Calculated properties

According to r²SCAN, O vacancy decorated with 2 H atoms near the amorphous HfO2/amorphous SiO2 interface (within non-crystalline HfO2, 0.3 Å from interface no. 1) (remark: one site in one model; one charge is only metastable; the glass itself may hold the carrier; the passivant doesn't stay bonded at the defect; the same calculation in HSE06 missed its lab check) has a transition level above valence band of amorphous HfO2 (+3/+2) of -0.43 eV.
At the r²SCAN level, oxygen vacancy (V_O) close to the interface between amorphous HfO2 and amorphous Al2O3 (0.3 Å from interface 2 in a-Al2O3, coordinated by 1 Al and 2 Hf) (remark: one site in one model; a metastable level in HSE06; the same calculation in HSE06 missed its lab check) shows a transition level above valence band of amorphous HfO2 (+1/0) of 2.64 eV.